Simulation summary

monoclinic AlAgKF6 in C2, No. 5
functional: r2SCAN
Curie Weiss temperature: 1.5 K

monoclinic Au2Pd3Sb2 in C2/m, No. 12
functional: r2SCAN
field gradient Vzz (Sb): -5.36 ×10²¹ V/m²
field gradient's asymmetry (Sb): 0.37
quadrupole coupling size (Sb): 70.4 MHz
highest NQR line (Sb): 20.6 MHz